DFT results

formula & space group & system & theory & remark & result \\
\hline
Sc3AsTe3 & I4132 & (310) surface & r²SCAN+rVV10 & - & E_surf 0.65 J/m2 \\
Al2 Ge1 Mg1 N4 & I-42m & - & G₀W₀@r²SCAN & - & calculated direct–fundamental quasiparticle gap difference (G₀W₀, electron–hole interaction neglected) 0.00 eV \\
La6TcO12 & R-3 & - & r2SCAN & the magnetic order is undecided & largest site-resolved magnetic moment 0.56 μ_B; magnetization 0.04 T; energy of the lowest non-ferromagnetic order relative to the ferromagnetic state 0.0 meV per magnetic atom \\
Cr1 Li1 O6 Si2 & C2/c & - & r²SCAN+U & the magnetic order is undecided & total magnetic moment per atom 0.00 μB per atom \\